BiCdInTe (R3m), on the lattice of CdInSbTe
functional: SevenNet-0+D3(BJ) (machine-learned potential)
bulk modulus: 47 GPa

InGaP2 (Pmm2)
functional: PET-OMat-S (machine-learned potential)
remark: doubtful: the cell is unstable against strain in DFT
bulk modulus: 59 GPa